aqueous cleavage of the Si-Sb bond of SiF3-SbH2 (a cluster model of antimony-doped silicon) by F⁻, 3 further explicit waters, etchant at 1 mol/L, associative path | ωB97M-V/C-PCM//B3LYP-D4 (remark: this method missed its lab check) | free energy of the pre-reaction complex with respect to the isolated reactants at 25 °C: 36.4 kJ mol⁻¹ | free energy of intermediate 1 (adduct) at 25 °C with respect to the separated reactants: -27.1 kJ mol⁻¹ | relative free energy of TS2 at 25 °C (Si-O bond formation, separated reactants taken as zero): -14.0 kJ mol⁻¹ | second-intermediate free energy referenced to the free reactants (adduct, 25 °C): -23.2 kJ mol⁻¹ | G_rel of the 3rd TS (Si-Sb bond-breaking step, T = 25 °C, zero at isolated reactants): -2.4 kJ mol⁻¹ | ΔG(isolated reactants → IM3) at 25 °C (bond broken and new group on the center in IM3): -27.6 kJ mol⁻¹